First-principles data

Compound, Symmetry, System, Theory, Total energy minus that of the Cm configuration in which 30% of pairs are unlike [meV/atom]
Al2As6BGaIn2, No. 1, "Cm ordered phase, 50% dissimilar pairs", r2SCAN, -2.205